{"formula": "interstitial O near the interface of amorphous HfO2 on amorphous InGaZnO4", "case": "1.1 Å into the amorphous HfO2 from interface 2, bonded to 1 Hf + 1 O + 1 Zn at charge +2, bonded to 3 Hf at charge -2", "xc": "HSE06", "remark": "one site in one model; a metastable level; the glass itself may hold the carrier; its depth differs with its charge; this method missed its lab check; includes rebonding", "Franck–Condon (vertical) transition level from charge +1 to 0, above Ev of a-InGaZnO4 [eV]": 2.74, "relaxation energy after the vertical transition from charge +1 to 0 [eV]": 1.96, "configuration-coordinate difference ΔQ between the +1 and 0 charge states [amu^½ Å]": 18.3}
{"formula": "substitutional zinc (Zn_Al) near the interface in an amorphous Al2O3-on-InGaZnO4 stack, both layers amorphous", "case": "site in the amorphous Al2O3 film, 5.0 Å off interface 1, CN = 5 (O)", "xc": "HSE06", "remark": "one site in one model; not converged with the cell's size; this method missed its lab check; includes rebonding", "Franck–Condon (vertical) transition level from charge -1 to 0, above Ev of a-InGaZnO4 [eV]": 0.20, "relaxation energy after the vertical transition from charge -1 to 0 [eV]": 1.52, "configuration-coordinate difference ΔQ between the 0 and -1 charge states [amu^½ Å]": 6.7}